Computed values

monoclinic barium titanium tantalum oxide (Ba$_3$TiTa$_4$O$_{15}$) in Pc was studied in r2SCAN, where its splitting of the top two valence bands equals 0.00 eV.

monoclinic sodium magnesium hafnium sulfide (Na$_2$MgHf$_2$S$_6$) in C2/m was studied in r2SCAN, where its splitting of the top two valence bands equals 0.00 eV.

Within r2SCAN, Na2CN2 in C2/m is found to have a splitting of the top two valence bands of 0.10 eV.

monoclinic (H$_3$O)$_2$HfF$_6$ in C2/c was studied in r2SCAN+rVV10, where its splitting of the top two valence bands equals 0.00 eV.

BaLaCuSe3 in Cmcm was studied in r2SCAN+rVV10, where its splitting of the top two valence bands equals 0.01 eV.

Within r2SCAN+rVV10, tetragonal FrAuBr$_2$Cl in I4/mmm is found to have a splitting of the top two valence bands of 0.83 eV.

Within r2SCAN+rVV10, tetragonal silver sulfide (Ag$_2$S) in P4/nmm is found to have a splitting of the top two valence bands of 0.00 eV.

orthorhombic tin oxide (SnO) in P2$_1$2$_1$2$_1$ was studied in r2SCAN, where its splitting of the top two valence bands equals 0.17 eV.